Calculated properties

- a-HfO₂ with a surface OH coverage of 6.7 per nm², tetrakis(dimethylamido)hafnium adsorbed on a full inhibitor layer of 1-octanethiol (bound by OctSH + OH* → C8H17S* + H2O; 4.2 per nm²), less one molecule per cell,, surface cell area 1.19 nm²: transition-state theory on ωB97M-V//r2SCAN+rVV10 (remark: not checked against measurements; one patch of a glass that a learned potential made; with estimated vibrations) log10(k_des/s⁻¹) for molecular desorption at 150 °C 10.8, log10(k_des/s⁻¹) for molecular desorption at 250 °C 12.4
- a-SiO₂ with a surface OH coverage of 4.1 per nm², (tert-butylimido)tris(dimethylamido)tantalum adsorbed on a full inhibitor layer of (dimethylamino)trimethylsilane (bound by SiMe3(NMe2) + H* → SiC3H9* + C2H7N; 2.8 per nm²), surface cell area 1.45 nm²: transition-state theory on HSE06-D3(BJ)//r2SCAN+rVV10 (remark: not checked against measurements; one patch of a glass that a learned potential made; the slab has a lower form; with estimated vibrations) log10(k_des/s⁻¹) for molecular desorption at 150 °C 12.0
- W(110) (clean surface), bis(cyclopentadienyl)dimethylhafnium adsorbed on a full inhibitor layer of butanethiol (bound by BuSH → C4H9S* + ½ H2; 6.1 per nm²), less one molecule per cell,, surface cell area 1.48 nm²: transition-state theory on r2SCAN+rVV10 (remark: not checked against measurements; the reference layer relaxed to a lower form; with estimated vibrations) log10(k_des/s⁻¹) for molecular desorption at 150 °C 12.3
- clean TiN (100) facet, H2 adsorbed on a full inhibitor layer of butanoic acid (bound by nPrCOOH → C4H7O2* + ½ H2; 5.6 per nm²), surface cell area 1.78 nm²: transition-state theory on rev-vdW-DF2//r2SCAN+rVV10 (remark: r2SCAN+rVV10 missed its lab check on layers' densities and losses) log10(k_des/s⁻¹) for molecular desorption at 150 °C 12.4, log10(k_des/s⁻¹) for molecular desorption at 250 °C 12.3, log10(k_des/s⁻¹) for molecular desorption at 350 °C 12.3, log10(k_des/s⁻¹) for molecular desorption at 450 °C 12.2
- bare Cu(111), (2,4-dimethylpentadienyl)(ethylcyclopentadienyl)ruthenium adsorbed on a full inhibitor layer of 3-hexyne (bound by hexyne → C6H9* + ½ H2; 2.7 per nm²), 1.48 nm² cell: transition-state theory on optB88-vdW//r2SCAN+rVV10 (remark: not checked against measurements; with estimated vibrations) log10(k_des/s⁻¹) for molecular desorption at 150 °C 10.4, log10(k_des/s⁻¹) for molecular desorption at 250 °C 12.0
- Ru(0001) (clean surface), (cyclopentadienyl)tris(dimethylamido)hafnium adsorbed on a full inhibitor layer of butyl(dimethylamino)dimethylsilane (bound by SiMe2(nBu)(NMe2) → SiC8H20N* + ½ H2; 1.9 per nm²), surface cell area 1.57 nm²: transition-state theory on rev-vdW-DF2//r2SCAN+rVV10 (remark: not checked against measurements; with estimated vibrations) log10(k_des/s⁻¹) for molecular desorption at 150 °C 12.4